Calculated properties

PBEsol gives P21/c HfO₂ with 6.25% of the cations replaced by Sc, charge-balanced by O vacancies at 1.56% site concentration (on a (001) polar-phase template at 0% epitaxial strain, in its own energetically favored orientation, one Hf₃₀Sc₂O₆₃ quasirandom configuration) (remark: not checked against measurements) an energy relative to the polar Pca21 film of -53.3 meV per formula unit. r2SCAN gives an O atom (bonded to 2 In and 2 Zn; 2.66 Å from the defect) at an O vacancy holding one H (charge -1; as H on metal; the missing O was bonded to 2 In and 2 Zn; nearest metals Zn at 1.8 Å, Zn at 1.9 Å, In at 2.4 Å, In at 3.1 Å and Zn at 3.5 Å) in amorphous 2:1:3 indium-gallium-zinc oxide (remark: not checked against measurements; a learned potential made the glass; the structure isn't a minimum in HSE06; it may ionize in a larger cell; metals trap two of the electrons, and in HSE06 such forms are almost never as stable as charge +1; without the cell's charged background, about 0.2 eV higher per unit of positive charge; with the core hole its sign may differ) an initial-state O 1s binding-energy shift (relative to its element's mean in the defect-free film) of 0.40 eV and an initial-state O 1s binding-energy shift (relative to the same atom without the defect) of 0.33 eV. r2SCAN+rVV10 gives the ligand transfer F* + Ga(NMe2)3 → NMe2* + GaF(NMe2)2, which hands NMe2 to a top In atom (originally bonded to 3 O and 3 F) on fluorinated bixbyite In2O3(111), with 3.4 F per nm² (1.78 nm² cell) (remark: not checked against measurements) a reaction energy (from the separated reactants to the separated products, in the surface's lowest form found) of 0.06 eV. rev-vdW-DF2 predicts that the band of the O-H stretch of OH bonded to Hf and In (mixed with the O-H stretch of OH bonded to Hf; one mode per cell) at the reacting site after the step Hf-O-H* + InMe3 → Hf-O-InMe2* + CH4 (earlier: HfCl4 binds at O-H and loses Cl as HCl, then H2O replaces the grafted group's Cl with OH, releasing HCl (three times)) on α-cristobalite SiO2(101) with 4.9 single silanols per nm² (1.6 nm² cell) (remark: not checked against measurements; the product may have lower forms) has an infrared intensity (per cell, field normal to the surface) of 0.8 km/mol. RPBE//rev-vdW-DF2 gives Mo(CH3C(O)CC(CH3)O)(acac) adsorbed on Mo(110) precovered with 11.4 O per nm² (1.75 nm² cell, acac: acetylacetonate) (remark: the same calculation in rev-vdW-DF2 missed its lab check on clean surfaces; the layer rearranges into a higher form than its reference, and a lower one may exist; an adsorbed state may be short-lived; the layer has a lower arrangement that the search missed) a formation energy (against Mo(s), CH4(g), H2O(g) and H2(g)) of 14.66 eV and a change in adsorption energy from the clean surface (positive if weaker) of 3.84 eV. TASK on r2SCAN geometries gives manganese-doped 4H-SiC (P6_3mc) with [Mn_Si] = 7.6×10²⁰ cm⁻³ (1.56% of that sublattice) (uncharged dopants in a regular array, each on a quasi-cubic site next to 4 carbon atoms, r2SCAN lattice as before doping, 3m symmetry at the dopant, SOC ignored) (remark: not checked against measurements; another form is close in energy, and other methods may prefer it) a shift on doping of the lowest level into which the valence band edge splits (majority spin) of -0.083 eV, a spectral weight of the lowest level into which the valence band edge splits (majority spin) of 86 %, a shift on doping of the second-lowest level into which the valence band edge splits (majority spin) of 1.267 eV and a spectral weight of the second-lowest level into which the valence band edge splits (majority spin) of 10 %. HSE06-D3(BJ)//r2SCAN+rVV10 gives the etch step *AsH2 + *AsH → *As + AsH3(g) (AsH3 forming from AsH2 and a neighbouring AsH; once the site has reacted with 3 HCl) on bare In0.5Ga0.5As(110) (1.46 nm² cell) (remark: not checked against measurements; the alloy is an ordered stand-in; the initial surface may have a lower form; the product's form varies between like surfaces) a reaction energy (to the adsorbed products, before desorption) of 0.82 eV. ωB97M-V/SMD//B3LYP-D4 with 12 explicit outer waters predicts that the acid dissociation [Ta(C₃H₂O₄)(C₃H₃O₄)(OH)₂(H₂O)] ⇌ [Ta(C₃H₂O₄)(C₃H₃O₄)(OH)₃]⁻ + H⁺ in water (ligand, in any protonation state: malonate) (remark: this method missed its lab check; the method's mean absolute error on like measurements is 1.6 log units) has a pKa at 25 °C of -1.6 and a standard Gibbs energy of reaction at 25 °C of -9.1 kJ/mol. r2SCAN with semicore states gives an O atom (bonded to 2 Ga and 1 Zn at 1.84 to 1.93 Å) in amorphous 1:3:6 indium-gallium-zinc oxide (quenched sample no. 7, free of defects) (remark: such values missed their lab check; a learned potential made the glass) a quadrupole coupling C_Q of ¹⁷O of 5.99 MHz. r2SCAN gives a nearest-neighbor Zn_Si–Sn_Si pair in diamond cubic elemental silicon (μ_tot(q = -1) = 1 μB, μ_tot(q = -2) = 0 μB) (remark: this method missed its lab check) a transition level above valence band (-1/-2) of 0.73 eV and a transition level below conduction band (-1/-2) of 0.05 eV. RPBE//rev-vdW-DF2 predicts that the step W(CH₃)₆* + H* -> W(CH₃)₅* + CH₄* on Si-terminated tetragonal WSi₂(112) at 7.2 H per nm² precoverage (lateral cell area: 1.24 nm²) (remark: the layer rearranges into a higher form than its reference, and a lower one may exist) has an activation barrier from the separately adsorbed reactants of 0.66 eV. PBEsol on r2SCAN geometries gives one impact of a neutral 5 eV H atom on monolayer of WS2 (incident along the normal, on a line that passes 0.49 Å from S at the top and 1.42 Å from W 1.6 Å below the top, slab at 0 K, at the moment of the greatest force on the projectile) (remark: not checked against measurements; one trajectory, not a mean) a potential energy (relative to the slab at rest and the projectile far away) of 3.48 eV. PBEsol ΔSCF on r2SCAN+rVV10 geometries predicts that an O atom (in Cl2MoO2; bonded to Mo, and to Ge of the surface) of reacted MoO2Cl2 (inserted into a surface Ge-Ge bond) on Ge(100)-(2×1), with one H on each dimer atom (coverage 0.78 per nm²) (remark: its lab check passed, but had no case like this; other products may be lower; less sure, as electrons probably drifted into a level that the hole pulls down) has a core-level O 1s binding energy (from the vacuum level of the adsorbate-free surface, calibrated to one measured line) of 535.84 eV. rev-vdW-DF2 predicts that Al(C₂H₅)₃ adsorbate on gamma-TiAl(110) (Al termination) precovered with F at 17.5 nm⁻² (lateral cell area: 1.37 nm²) (remark: the surface itself rearranges; the layer has a lower arrangement that the search missed; the search may have missed a lower arrangement of the layer; may include a further rebuilding of the surface) has a longest Al-C bond length within the adsorbate of 2.01 Å and a longest C-C bond length within the adsorbate of 1.54 Å. PBEsol ΔSCF on r2SCAN+rVV10 geometries gives an O atom (bonded to H and C; donating an H bond to O) of intact adsorbed EtCOOH on bare anatase TiO2(101) (coverage 0.86 per nm²) a core-level O 1s binding energy (from the vacuum level of the adsorbate-free surface, calibrated to one measured line) of 538.89 eV and a core-level O 1s binding-energy shift (relative to the substrate's own line) of 3.22 eV. r2SCAN predicts that an O atom (bonded to 1 In and 2 Ga; 3.25 Å from the defect) at interstitial H (charge -1; as a hydroxyl; nearest metals Ga at 2.5 Å, In at 2.6 Å, Ga at 2.8 Å, In at 2.9 Å and Ga at 2.9 Å) in amorphous In-Ga oxide (In:Ga = 1:2) (remark: such values missed their lab check; a learned potential made the glass; metals trap two of the electrons, and in HSE06 such forms are almost never as stable as charge +1; includes a lasting rearrangement of the glass) has a quadrupole coupling C_Q of ¹⁷O of 3.18 MHz and a field-gradient asymmetry η of 0.43. r2SCAN ΔSCF predicts that a Ga atom (neighbours O at 1.81, 1.83 and 1.83 Å; H at 1.62 Å; nearest metal Ga at 2.93 Å; 1.62 Å from the defect) at an O vacancy holding one H (charge +1; as H on metal; the missing O was bonded to 3 Ga; nearest metals Ga at 1.6 Å, Ga at 1.9 Å, Ga at 2.3 Å, Ga at 3.2 Å and Ga at 3.6 Å) in a-GaZnO (Ga:Zn = 5:1) (remark: not checked against measurements; a learned potential made the glass; includes a lasting rearrangement of the glass; without the cell's charged background, about 0.2 eV higher per unit of positive charge) has a core-level Ga 2p binding-energy shift (relative to its element's mean in the defect-free film) of 0.07 eV. PBEsol on rescaled r2SCAN geometries gives bromine trapped by the rhodium vacancy in rhodium aluminide in Pm3̄m (bromine with 8 Al and 6 Rh in its coordination shell) (remark: not checked against measurements; the small cell strains the interstitial, raising its energy) a binding energy of interstitial Br to the vacancy (positive if they attract, without zero-point energy) of 5.32 eV and a binding energy of interstitial Br to the vacancy (positive if they attract, with zero-point energy from r2SCAN) of 5.35 eV. PBEsol predicts that the band of the O-C stretch of CH3 bonded to O (2 modes per cell) at the reacting site after the step O-H* + SiPh(OMe)3 → O-SiPh(OMe)2* + MeOH on hydroxylated α-Al₂O₃(0001) with a bridging OH density of 15.3 nm⁻² (A_cell = 1.4 nm²) (remark: such values missed their lab check in r2SCAN+rVV10; the product may have lower forms) has a harmonic wavenumber (intensity-weighted mean) of 1094 cm-1. r2SCAN gives Mg migration by the interstitial mechanism in TaN in P-62m (remark: not checked against measurements) a migration barrier (along [001]) of 0.77 eV and a migration barrier (in all three dimensions) of 0.88 eV. HSE06 ΔSCF on r2SCAN+rVV10 geometries gives an O atom (in C6H15O3Ti; bonded to C and Ti) of the adsorbed product of the step O-Ti(OiPr)3* + H2O → O-Ti(OH)(OiPr)2* + iPrOH (earlier: Ti(OiPr)4 binds at O-H and loses OiPr as iPrOH) on surface-hydroxylated m-HfO₂(1̄11) (2.3 OH_t and 2.3 OH_br per nm²) (coverage 0.76 × 10¹⁴ cm⁻²) (remark: not checked against measurements; the product may have lower forms) a core-level O 1s binding-energy shift (relative to O bonded to C and Ti in gaseous Ti(OiPr)4) of -0.05 eV. DD-PBE0 on HSE06 geometries predicts that Hf on Ga's site in zinc-blende GaP in F-43m (charge 0, spin 1/2, about D2 symmetry, nucleus: P with 3 Ga at 2.35 to 2.36 Å and 1 Hf at 2.49 Å, 2.49 Å from the atom with the most spin, mean of 4 alike) has a net spin on the atom (in its Voronoi cell) of 0.035 electrons. harmonic transition-state theory on RPBE//rev-vdW-DF2 predicts that the reaction Zr(C₂H₅)F₃* + H* → ZrF₃* + C₂H₆* on Al-terminated D023-ZrAl₃(110) (remark: the saddle is only one stage's, and another may be higher; DFT didn't follow the whole path) has a log10 of the forward rate constant in s⁻¹ (200 °C, per site at unit coverages) of 7.1, a log10 of the forward rate constant in s⁻¹ (300 °C, per site at unit coverages) of 8.2, a log10 of the forward rate constant in s⁻¹ (400 °C, per site at unit coverages) of 9.0 and a log10 of the backward rate constant in s⁻¹ (300 °C, per site at unit coverages) of 4.8. HSE06 on r2SCAN geometries predicts that an O atom (bonded to 1 Ga and 2 Zn; 3.71 Å from the defect) at an O vacancy (charge +2; the missing O was bonded to 1 Ga and 2 Zn; nearest metals Zn at 2.5 Å, Zn at 2.5 Å, Ga at 2.8 Å, Ga at 3.1 Å and Ga at 3.4 Å) in amorphous Ga-Zn oxide (Ga:Zn = 1:1) (remark: such values missed their lab check; a learned potential made the glass; includes a lasting rearrangement of the glass) has a quadrupole coupling C_Q of ¹⁷O of 4.52 MHz. CCSD(T)//ωB97X-D3(BJ) gives the gas-phase dissociative electron attachment e⁻ + SiMe3(NHtBu) → SiMe3⁻ + NHtBu (remark: not checked against measurements) a thermochemical threshold energy at 0 K of 3.49 eV. HSE06 gives Nᵢ in zinc blende gallium(III) arsenide (energetically preferred configuration in each charge state) (remark: the spin is unsure) a transition level above valence band (+1/0) of 0.06 eV, a pressure coefficient of the transition level's height above the valence band (+1/0) of -8 meV/GPa and a pressure coefficient of the transition level's depth below the conduction band (+1/0) of 126 meV/GPa. PBE0-D3(BJ)//ωB97X-D3(BJ) gives the product complex for the gas-phase ligand-exchange reaction WO₂Cl₂ + AlH(CH₃)₂ → WH(O)₂Cl + Al(CH₃)₂Cl (spin-zero state) (remark: not checked against measurements) an enthalpy at 298 K relative to the separated reactants of -161.1 kJ/mol. TASK predicts that a Ga dangling bond (backed by two As and one O) with Si in place of the Ga near the interface of Al2O3 on Ga-terminated GaAs(001) (0.5 Å from interface 2 on the GaAs side, bottom cation-terminated GaAs(001) surface in contact with Al₂O₃) (remark: one site in one model; one charge is only metastable; the same calculation in HSE06 missed its lab check) has a transition level above valence band of GaAs (+2/+1) of -0.33 eV and a transition level above valence band of GaAs (0/-2) of 1.77 eV. LDA gives an antiparallel bilayer of ZnI₂ in the CdI₂ structure undergoing interlayer sliding from AbC AcB to AbC BaC stacking (site order: bottom to top, uppercase = anion) (remark: not checked against measurements) a lattice constant (fixed at the lone layer's) of 3.941 Å, a change in the electrostatic potential step (vacuum above minus below) of -15.6 mV, a switchable 2D polarization (half the magnitude of the change in the vertical dipole per area) of 0.069 pC/m, a sliding barrier of 15.60 meV per unit cell, a sliding barrier per area of 1.160 meV/Å² and a peak interlayer shear stress of 256 MPa. ωB97M-V/C-PCM//B3LYP-D4 gives Sc–O bond cleavage in ScCl₂(H₂O)-OSc(OH)₂(H₂O) (a cluster model of Sc₂O₃) by H₃PO₄ in aqueous solution (pathway with the entering group first bound to the metal, at 1 M etchant with 3 more explicit waters) (remark: this method missed its lab check; in ωB97M-V/SMD it lies below a neighboring minimum, so is no barrier from that side; includes the metal's uptake of water; the metal may hold too few waters; forms with a further bridge, which can be much lower, were left out) a Gibbs energy of the second transition state relative to the separated reactants (H transfer, 25 °C) of -141.5 kJ/mol. r2SCAN gives a periodically ordered alloy containing 1 As_N per 8 N lattice sites in aluminium nitride in P6₃mc (wurtzite, charge-neutral Al₈N₇As supercell, space group P3m1) (remark: good to about 1 Å³) a volume change per As atom (from the pure host) of 18.8 Å³. rev-vdW-DF2 gives an ordered monolayer of the phosphonic acid C10H6F17O3P (R-PO(OH)2 → RPO3H* + ½ H2, R = 1H,1H,2H,2H-perfluorodecyl) on clean Ni(111) (surface density 2.4 molecules per nm², 1 in each cell) (remark: not checked against measurements) a reaction energy per molecule (from the uncoated surface and the gas, negative if favourable) of -2.03 eV, a reaction energy per area (from the uncoated surface and the gas, negative if favourable) of -4.9 eV/nm² and a work function of the uncoated surface of 5.36 eV.